* AgCu7 (I4/mmm): PBEsol cell volume per atom 12.0 Å³ per atom
* trigonal Ag5Cu4(10-10) slab (P-3m1, #164), t_film = 9.6 Å: GAM electronic density of states near the Fermi level (within about 0.2 eV) 0.272 states/eV per atom
* Co2Cu5Al (R-3m), Ni substituting for Co, 12.5% Ni: PBEsol electronic density of states near the Fermi level (within about 0.4 eV) 0.692 states/eV per atom, spin polarisation near the Fermi level -44.64 %, M_tot per cell 11.58 μ_B, maximum site-projected spin moment 1.625 μ_B
* orthorhombic Sn3Ge2 (F222, #22), Si_Sn (site 2 of 3), sublattice concentration 1/18: PET-MAD-S 1.6 (machine-learned potential) substitutional energy 0.25 eV
* tetragonal NbRh8 (I4/mmm, #139): HSE06 (remark: doubtful: it includes the strain energy of another functional's geometry) formation energy per atom -0.31 eV atom⁻¹
* SrMgAg, (100) film, about 8 Å thick (on the ordered crystal's own axes), with Au for the outermost Ag: HSE06 calculated energy band gap 0.00 eV
* tetragonal Ti2Mo2N3(100) slab (I4/mmm, #139), t_film = 4.2 Å: HSE06 work function 2.97 eV
* χ-WCo3, Al_Co, sublattice concentration 1/18: r2SCAN electronic density of states near the Fermi level (within about 0.4 eV) 0.615 states/eV per atom, spin polarisation near the Fermi level 6.68 %, M_tot per cell 8.099 μ_B, maximum site-projected spin moment 1.009 μ_B
* orthorhombic Ca5InGa2 (Fmmm, #69), neutral Ca_In, vs. pure elements, 32 atoms/cell: r2SCAN+SOC (remark: doubtful: it includes the strain energy of another functional's geometry) energy of formation 2.46 eV
* tetragonal Fe2AlSi (P4/mmm, #123): PBEsol+DMFT maximum long-time d-shell magnetic moment in the paramagnetic phase 0.204 μ_B, maximum instantaneous local moment of a d shell 1.592 μ_B, quasi-particle mass in units of the bare band mass 1.369
* orthorhombic Mg4La2PtAg(110) slab (Amm2, #38), t_film = 5.8 Å: PBEsol surface formation energy 1.12 J m-2
* tetragonal Mg8Bi (I4/mmm, #139), neutral V_Bi, 72-atom cell, Mg-rich growth conditions: PBEsol energy of formation 1.19 eV
* Ag2InBS4 (I-4): SevenNet-l3i5 (machine-learned potential) (remark: without LO-TO splitting) ω_max(Γ) 556 cm^-1
* Au5CuBi4, (110)-oriented film, ≈12-Å-thick layer: r2SCAN work function 4.36 eV
* monoclinic CuAlSeTe(010) slab (Cc, #9), t_film = 8.2 Å: PBEsol surface formation energy 0.42 J m-2
* tetragonal Mg4CuO5 (I4/mmm, #139), Sb_Cu, sublattice concentration 1/5: PBEsol electronic density of states near the Fermi level (within about 0.4 eV) 0.107 states/eV per atom, spin polarisation near the Fermi level -28.91 %, M_tot per cell 0.938 μ_B, maximum site-projected spin moment 0.172 μ_B
* SrAuF4 (I4/mcm), neutral Sr vacancy, 24-atom cell: PBEsol electronic density of states near the Fermi level (within about 0.4 eV) 0.449 states/eV per atom
* quadruple perovskite CaCu3Mn4O12 (Im-3), Fe substituting for Mn, 25% Fe: HSE06 (remark: doubtful: the moment doesn't fit the electron count, so bands are partly filled on this k-mesh) calculated largest energy gap near the Fermi level 1.053 eV, calculated highest occupied to lowest unoccupied eigenvalue gap 0.000 eV, M_tot per cell 10.75 μ_B, maximum site-projected spin moment 3.906 μ_B
* tetragonal HfZrAg(110) slab (P4/mmm, #123), t_film = 9.0 Å: PBEsol electronic density of states near the Fermi level (within about 0.2 eV) 1.289 states/eV per atom
* hexagonal RuCoNi2(11-20) slab (P-6m2, #187), t_film = 3.8 Å: HISS (remark: doubtful: the run may have ended in a false, metastable or unconverged electronic or spin state) electronic density of states near the Fermi level (within about 0.2 eV) 0.226 states/eV per atom, spin polarisation near the Fermi level -4.15 %, maximum site-projected spin moment 2.328 μ_B
* cubic Ti4C3N (Pm-3m, #221), P_N, sublattice concentration 1/4: r2SCAN (remark: doubtful) substitutional energy 3.59 eV
* fergusonite LuNbO4(010) slab (C2/c, #15), t_film = 16.2 Å: rev-vdW-DF2 E_vac − E_CBM 4.04 eV
* Fr3KBrCl3 (Amm2): PET-MAD-S 1.6+D3(BJ) (machine-learned potential) GH 3.84 GPa, Young's modulus E in the Hill approximation 10.51 GPa, max. Γ phonon freq. (computed cell) 118.7 cm^-1, energy of mixing ΔE_mix (reference states: Fr3KBr4 and Fr3KCl4, both in space group Cmmm) -3.060 meV/atom, Voigt-Reuss-Hill Poisson ratio ν_VRH 0.369, vL (polycrystal) 2.046 km s⁻¹
* orthorhombic LaNiO3 (Imma, #74), Zn_Ni, sublattice concentration 1/8: BEEF-vdW electronic density of states near the Fermi level (within about 0.4 eV) 0.241 states/eV per atom, spin polarisation near the Fermi level -13.23 %